Computed values

RPBE//rev-vdW-DF2 gives the SiH₂Cl₂* → SiHCl₂* + H* elementary reaction on Si-terminated IrSi ((011) facet, axes b < a < c) with an Ir precoverage of 19.1 per nm² (1.57 nm² cell) (remark: an adsorbed state may be short-lived; the saddle is mainly another motion than the bond's breaking) a reverse activation barrier from the separately adsorbed products of 2.04 eV.

r2SCAN on HSE06 geometries gives the C_Al–La_Al complex in alpha-aluminium oxide (charge -2, spin 1/2, about C1 symmetry, nucleus: O with 1 C at 1.43 Å and 3 Al at 1.89 to 2.07 Å, 1.43 Å from the atom with the most spin) (remark: in a test radical the isotropic part was over 25% off the all-electron value) an isotropic ¹⁷O hyperfine constant A_iso of -22.5 MHz and an anisotropic ¹⁷O hyperfine coupling constant b (A∥ = a + 2b) of -9.64 MHz.

PBEsol on HSE06 geometries gives the Ga_Al–Li_Al complex in AlN (aluminium nitride) (charge +1, spin 3/2, about Cs symmetry, nucleus: Al with 4 N at 1.87 to 1.89 Å, 3.81 Å from the atom with the most spin, mean of 2 alike) a ²⁷Al CQ of 2.83 MHz and an integrated spin magnetization in the atom's Voronoi volume of 0.002 electrons.

r2SCAN molecular dynamics predicts that the recoil ejection of SiO3 from the surface of originally bare β-Si₃N₄(10-10) where 2 N were replaced by 3 O at 6.0 per nm² (kick along the outward normal to the group SiO3 as a whole with ligands that it shared with its neighbours, which has 1 Si-O and 3 O-Si bonds to the surface and whose Si lies 2.42 Å below the highest atom, 1.32 nm² cell at 0 K, one trajectory after a recoil of 29.67 eV, the departing fragment being the kicked atoms with any ligands that hung on them, less any that have broken away) has a rise of the departing fragment at 78.81 fs of 3.51 Å, a rise of the departing fragment at 117.92 fs of 4.84 Å, a rise of the departing fragment at 119.51 fs of 4.87 Å, a rise of the departing fragment at 127.41 fs of 5.02 Å and a rise of the departing fragment at 164.07 fs of 5.51 Å.

RPBE//rev-vdW-DF2 gives the reaction Mo((CH₃)₃CN)2Cl₂* → Mo((CH₃)₃CN)Cl₂* + (CH₃)₃CN* on Mo(110) precovered with 14.3 Zn per nm² (1.75 nm² cell) (remark: an adsorbed state may be short-lived; the barrier may be far too high, as the top wasn't joined to the reactant; no saddle, as the path falls straight to the products; the reactant is unbound in this method, so this means little) a forward barrier on the proposed reaction coordinate, measured from the adsorbed reactant of 1.26 eV.

HSE06 gives vanadium on the Al site in rhombohedral lanthanum aluminum oxide in R-3c (in its lowest form at each charge) (remark: not checked against measurements) an E(+1/+2) - E_VBM of 1.61 eV.

HSE06 ΔSCF on r2SCAN+rVV10 geometries gives a C atom (bonded to H and 2 C; C-C 1.36 to 1.49 Å) of intact adsorbed aniline on bare Si(111) reconstructed 2×2 with adatoms and rest atoms (coverage 0.65 per nm²) (remark: not checked against measurements; the real surface's full reconstruction is left out) a core-level C 1s binding-energy shift (relative to C bonded to H and 2 C in gaseous aniline, 1.39 and 1.40 Å from its heavy neighbours) of -1.58 eV.

DD-r2SCAN predicts that the Zr_La–Hᵢ complex in hexagonal lanthanum(III) oxide in P-3m1 (in its lowest form at each charge) (remark: not checked against measurements) has a relaxation volume in charge state +2 with the Fermi level at the valence band maximum of 2.4 Å3, a relaxation volume in charge state +2 with the Fermi level at the conduction band minimum of 3.4 Å3, a dE_f/dε_∥ ((001) biaxial strain, tension positive, charge state +2, EF = E_VBM) of 97 meV/%, a lowest slope of formation energy vs. tensile strain among defect orientations, uniaxial stress along [100], charge +2, Fermi level at the valence band maximum of -17 meV/% and an upper limit over orientations of the formation energy vs. tensile strain slope, uniaxial stress along [100], charge +2, Fermi energy at the valence band edge of 37 meV/%.

RPBE//r2SCAN+rVV10 gives the reaction H(g) + Cl* → HCl(g) (abstraction by a radical) at a surface C atom on (110) surface of diamond covered with hydrogen except at the reaction site (a neighbouring C bears H, 1.07 nm² cell) (remark: r2SCAN+rVV10 missed its lab check on barriers; no saddle was found) an energetic span of the reaction path, desorption included (largest rise from any state to a later one) of 0.00 eV.

r2SCAN ΔSCF gives the Ag_Zn–Liᵢ complex in ZnO (zinc(II) oxide) (charge 0, atom: O with 3 Zn at 1.92 to 1.94 Å and 1 Ag at 2.16 Å, 2.2 Å from the defect) (remark: such values missed their lab check) a change in oxygen 1s binding energy from its perfect-crystal value of -0.56 eV, an initial-state contribution to the O 1s core-level shift relative to the perfect crystal of -0.41 eV and a final-state term of the O 1s CLS (referenced to the defect-free bulk) of -0.15 eV.

BEEF-vdW on rescaled rev-vdW-DF2 geometries predicts that Sc-doped W(110) (one substitutional dopant, site 4.4 Å below the surface) (remark: the same calculation in rev-vdW-DF2 missed its lab check on pure metals) has an energy to replace one tungsten atom with scandium using the elemental solids as reservoirs of 0.08 eV.

HSE06 ΔSCF on r2SCAN geometries gives the Ta_Mo–Hᵢ complex in molybdenite (molybdenum(IV) sulfide) in P6₃/mmc (2H polytype, at the measured lattice, charge 0, atom: Mo with 1 H at 1.83 Å and 6 S at 2.39 to 2.44 Å, 1.8 Å from the defect) (remark: such values missed their lab check, which had only other elements) a change in molybdenum 3d binding energy from its perfect-crystal value of 0.34 eV.

r²SCAN predicts that an O atom (bonded to 2 In, 1 Ga and 1 Zn; to 1 In, 1 Ga and 1 Zn without the defect; 2.66 Å from the defect) at an O vacancy with one H 2.5 Å away (charge -1; as H on metal; the missing O was bonded to 2 In, 1 Ga and 1 Zn; the metals nearest to the vacant site are In at 1.8 Å, In at 1.9 Å, Ga at 2.3 Å, Zn at 2.5 Å and Zn at 3.7 Å) in amorphous multicomponent oxide with In, Ga and Zn cations in a mole ratio of 1:3:2 (remark: not checked against measurements; a learned potential made the glass; metals trap two of the electrons, and in HSE06 such forms are almost never as stable as charge +1; without the cell's charged background, about 0.2 eV higher per unit of positive charge; with the core hole its sign may differ) has an O 1s XPS binding energy shift (initial-state approximation) referenced to the mean of all O sites in the defect-free film of -0.16 eV and a change in the atom's initial-state O 1s binding energy on introducing the defect of -0.22 eV.

optB88-vdW//rev-vdW-DF2 gives the reaction SiH3Cl* → SiH2Cl* + H* on Si-terminated PtSi(011) (axes b < a < c) precovered with 3.8 CH2CHCH2 per nm² (1.58 nm² cell) (remark: the same calculation in rev-vdW-DF2 missed its lab check on clean surfaces' barriers; it binds differently on the clean surface) a change in apparent activation energy relative to the clean surface, both measured from the gas phase of 0.22 eV.

rev-vdW-DF2 gives Co_Zr defect in a free-standing 1T-ZrSe₂ monolayer (remark: depends on the cell's size; a carrier spreads over the cell; such values missed their lab check) an E(-1/0) - E_VBM of 0.16 eV, an E_CBM - E(-1/0) of 0.30 eV and a CTL (0/-1) w.r.t. vacuum of -5.61 eV.

LAK on r2SCAN geometries gives an O atom (bonded to 2 Ga and 2 Zn; 3.48 Å from the defect) at an O vacancy (charge +2; the missing O was bonded to 1 Ga and 2 Zn; nearest metals Ga at 1.8 Å, Zn at 2.1 Å, Zn at 2.5 Å, Zn at 3.2 Å and Zn at 3.6 Å) in amorphous Ga-Zn-O with Ga:Zn = 1:5 (remark: such values missed their lab check; a learned potential made the glass) a ¹⁷O quadrupolar coupling constant C_Q of 2.29 MHz.

r²SCAN predicts that PtAl₂ (platinum dialuminide) in Fm-3m (fluorite-type structure, under a constant hydrostatic tension of 2 GPa, in tension along [100], other stresses relaxed, stress and strain counted from the hydrostatic state) (remark: past the first instability in r2SCAN) has a bond length d of the most stretched Al–Al pair at a tensile strain of 55% of 4.594 Å, a bond length d of the most stretched Al–Al pair at a tensile strain of 57.5% of 4.668 Å and a bond length d of the most stretched Al–Al pair at a tensile strain of 60% of 4.742 Å.

DD-r2SCAN predicts that Ir_Ge in tetragonal germanium oxide (in its lowest form at each charge) (remark: not checked against measurements) has a minimum principal component of the elastic dipole tensor, charge state -1, Fermi level at the valence band maximum (positive for expansion) of 7.6 eV, an intermediate principal double-force moment of the defect (elastic dipole, positive = expansive), charge -1, Fermi level at the top of the valence band of 13.4 eV and a maximum principal elastic dipole, charge -1, EF − E_VBM = 0 (positive for expansion) of 17.6 eV.

HSE06 gives the Zn_In–V_In complex in bixbyite indium sesquioxide in Ia-3 (on the In site with 6 O neighbours at a mean 2.18 Å and the In site with 6 O neighbours at a mean 2.19 Å, net spin 3 μB at charge +1 and 2 μB at charge 0) (remark: the same atoms are lower as another defect; the spin is unsure; the host also self-traps holes; such energies were too low in their lab check) an E_opt (vertical), hole photoionization to the valence band from charge +1 of 1.85 eV.

harmonic transition-state theory on r2SCAN+rVV10//rev-vdW-DF2 predicts that cleavage of hydrogen from surface-bound HCHO, with HCO and H both staying adsorbed, on Ni₂Al₃(10-11) terminated by aluminum (remark: the same calculation in rev-vdW-DF2 missed its lab check on barriers; the barrier may be too low, as DFT didn't follow the whole path) has a log10 of the forward rate constant in s⁻¹ at 200 °C of 5.0, a log10 of the forward rate constant in s⁻¹ at 300 °C of 6.5, a log10 of the forward rate constant in s⁻¹ at 400 °C of 7.5, a log10 of the reverse rate constant in s⁻¹ at 300 °C, per site at unit coverages of 2.1 and a base-10 logarithm of the reactive sticking coefficient at 300 °C of 0.0.

HSE06 on r2SCAN geometries predicts that B-site In at the 90° As-core Shockley partial in BAs (boron monoarsenide) in F-43m (Burgers vector 1/6⟨112⟩, line along ⟨110⟩, glide plane (111), core structure: glide set, with the double-period reconstruction, one defect per 13.5 Å of line) (remark: the same calculation in r2SCAN missed its lab check in Si; the core shifts or is rebuilt, so it depends on the defects' spacing) has a binding energy to the dislocation in charge state 0 (positive = attractive) of 1.93 eV.

r²SCAN predicts that Mgᵢ in Al₈SbAs₇ in F-43m (an ordered alloy) (remark: the guest may have taken a host atom's site) has a nearest-neighbour distance dNN of Mg (neighbour: As), charge 0 of 2.46 Å.

ωB97M-V/C-PCM//B3LYP-D4 predicts that the Ge-Ge bond of the germanium cluster model Ge(OH)₃-GeH₃ undergoing oxidation by peroxyacetic acid plus HF in aqueous solution (3 further explicit waters, etchant at 1 mol/L, its parts already together, multistep oxidation) (remark: this method missed its lab check; the change with temperature is unreliable; ωB97M-V's barriers for Ge and SiGe are far above those from measured etch rates) has a log10 k (Eyring, per bond, k in s⁻¹, 80 °C, 1 M preassociated etchant) of -2.4.

DD-PBE0 on HSE06 geometries predicts that the N_O–Sc_Hf complex in monoclinic hafnium dioxide in P2₁/c (charge -1, spin 1/2, on the O site with 4 Hf at a mean 2.20 Å, about C1 symmetry, nucleus: Sc with 6 O at 2.02 to 2.24 Å and 1 N at 2.53 Å, part of the defect, 2.53 Å from the atom with the most spin) (remark: this charge is never the stable one) has an integrated spin magnetization in the atom's Voronoi volume of 0.026 electrons.